Computed values

## reaction 5 TiCpCl3(g) + 27 SiHCl3(g) → Ti5Si3(s) + 24 SiCl4(g) + 5 CpH(g) + 11 H2(g)
rev-vdW-DF2 results
remark: this method missed its lab check, putting depositions too far uphill
electronic reaction energy ΔEr: 7.02 eV
free energy change of the reaction at 200 °C, 1 bar of each gas: 4.35 eV
free energy change of the reaction at 300 °C, 1 bar of each gas: 3.87 eV
free energy change of the reaction at 400 °C, 1 bar of each gas: 3.41 eV